Computed values

With r²SCAN, we obtain for trigonal Li3HoSb2 in P-3m1 a bulk over shear modulus of 1.27, a longitudinal sound speed of 4.15 km/s, a transverse sound speed of 2.57 km/s, a mean sound speed of 2.84 km/s, a Debye temperature of 306 K and a minimum lattice thermal conductivity of 0.68 W/(m K).
With r²SCAN, we obtain for trigonal ZrGe2O6 in P-31m a bulk over shear modulus of 1.88, a longitudinal sound speed of 8.30 km/s, a transverse sound speed of 4.63 km/s, a mean sound speed of 5.16 km/s, a Debye temperature of 702 K and a minimum lattice thermal conductivity of 2.0 W/(m K).
Calculations on orthorhombic ScZrRu in Cmcm with r²SCAN (remark: metallic, and in good metals electrons carry most of the heat) yield a bulk over shear modulus of 1.89, a longitudinal sound speed of 5.28 km/s, a transverse sound speed of 2.95 km/s, a mean sound speed of 3.28 km/s, a Debye temperature of 365 K and a minimum lattice thermal conductivity of 0.87 W/(m K).
With r²SCAN, we obtain for orthorhombic Lu2Ni3B6 in Cmmm (remark: metallic, and in good metals electrons carry most of the heat) a bulk over shear modulus of 1.36, a longitudinal sound speed of 6.76 km/s, a transverse sound speed of 4.12 km/s, a mean sound speed of 4.56 km/s, a Debye temperature of 628 K and a minimum lattice thermal conductivity of 1.8 W/(m K).
When KI (Fm-3m) is measured, the longitudinal speed of sound is 2.57 km/s (298 K). When KI (NaCl structure, Fm-3m) is measured, the transverse speed of sound is 1.371 km/s (polycrystal, derived from elastic constants and density, VRH average) and the Debye temperature is 130.8 K (from elastic constants, near 0 K). With r²SCAN+rVV10, we obtain for KI in Pm-3m a bulk over shear modulus of 1.89, a longitudinal sound speed of 2.79 km/s, a transverse sound speed of 1.55 km/s, a mean sound speed of 1.73 km/s, a Debye temperature of 153 K and a minimum lattice thermal conductivity of 0.29 W/(m K).
Calculations on Ca4PI5 in C2/m with r²SCAN+rVV10 yield a bulk over shear modulus of 1.53, a longitudinal sound speed of 3.37 km/s, a transverse sound speed of 1.99 km/s, a mean sound speed of 2.21 km/s, a Debye temperature of 201 K and a minimum lattice thermal conductivity of 0.38 W/(m K).
With r²SCAN, we obtain for tetragonal Y2MgPt4Si3 in P-4m2 (remark: metallic, and in good metals electrons carry most of the heat) a bulk over shear modulus of 3.65, a longitudinal sound speed of 4.48 km/s, a transverse sound speed of 2.01 km/s, a mean sound speed of 2.26 km/s, a Debye temperature of 259 K and a minimum lattice thermal conductivity of 0.70 W/(m K).
With r²SCAN, we obtain for tetragonal CaFe2SiP in I4mm (remark: metallic, and in good metals electrons carry most of the heat) a bulk over shear modulus of 1.51, a longitudinal sound speed of 6.74 km/s, a transverse sound speed of 4.00 km/s, a mean sound speed of 4.43 km/s, a Debye temperature of 530 K and a minimum lattice thermal conductivity of 1.3 W/(m K).